DFT results

Y2ScInN4 [C2] / HSE06 / crystal density: 6.168 g/cm^3 / average nearest-neighbor distance: 2.323 angstrom / lattice parameter a: 6.718 angstrom / cell length b: 13.33 angstrom / cell length c: 5.801 angstrom / lattice angle β of the conventional cell: 125.3 °